First-principles data

1. magnesium vanadium oxide (MgV2O5) (Cmcm, orthorhombic), start: r²SCAN: G0W0@r2SCAN G0W0 quasiparticle band gap (r2SCAN starting point) 3.51 eV, minimum direct quasiparticle gap within a single spin channel (G_0W_0, r²SCAN starting point) 3.53 eV, CBM spin splitting (G0W0, r²SCAN starting point) 0.00 eV, VBM spin splitting from G0W0 with an r2SCAN starting point 0.00 eV
2. CrYTeO6 (P-31c, trigonal), start: r²SCAN: G0W0@r2SCAN G0W0 quasiparticle band gap (r2SCAN starting point) 4.33 eV, minimum direct quasiparticle gap within a single spin channel (G_0W_0, r²SCAN starting point) 4.41 eV, CBM spin splitting (G0W0, r²SCAN starting point) 0.00 eV, VBM spin splitting from G0W0 with an r2SCAN starting point 0.00 eV
3. titanium vanadium oxide (TiV2O4) (Fd-3m, cubic), start: r²SCAN: G0W0@r2SCAN G0W0 quasiparticle band gap (r2SCAN starting point) 1.35 eV, minimum direct quasiparticle gap within a single spin channel (G_0W_0, r²SCAN starting point) 1.41 eV, CBM spin splitting (G0W0, r²SCAN starting point) 0.00 eV, VBM spin splitting from G0W0 with an r2SCAN starting point 0.00 eV
4. murdochite-type MnNi6O8, start: r²SCAN: G0W0@r2SCAN G0W0 quasiparticle band gap (r2SCAN starting point) 2.83 eV, minimum direct quasiparticle gap within a single spin channel (G_0W_0, r²SCAN starting point) 2.90 eV, CBM spin splitting (G0W0, r²SCAN starting point) 0.43 eV, VBM spin splitting from G0W0 with an r2SCAN starting point 0.04 eV
5. ZnVAs2S6 (C2), start: r²SCAN: G0W0@r2SCAN G0W0 quasiparticle band gap (r2SCAN starting point) 0.99 eV, minimum direct quasiparticle gap within a single spin channel (G_0W_0, r²SCAN starting point) 1.09 eV, CBM spin splitting (G0W0, r²SCAN starting point) 0.00 eV, VBM spin splitting from G0W0 with an r2SCAN starting point 0.00 eV
6. Ruddlesden-Popper Fe2Sr3O6, start: r²SCAN: G0W0@r2SCAN G0W0 quasiparticle band gap (r2SCAN starting point) 2.71 eV, minimum direct quasiparticle gap within a single spin channel (G_0W_0, r²SCAN starting point) 2.85 eV, CBM spin splitting (G0W0, r²SCAN starting point) 0.00 eV, VBM spin splitting from G0W0 with an r2SCAN starting point 0.00 eV